{"formula": "gaseous BH3⁺", "case": "doublet, cation of: borane", "xc": "ωB97X-D3(BJ)", "minimum B–H distance between central atom and ligand [Å]": 1.174, "max. central atom-ligand distance d(B-H) [Å]": 1.278, "smallest H–B–H bond angle [deg]": 70, "largest H–B–H bond angle [deg]": 145}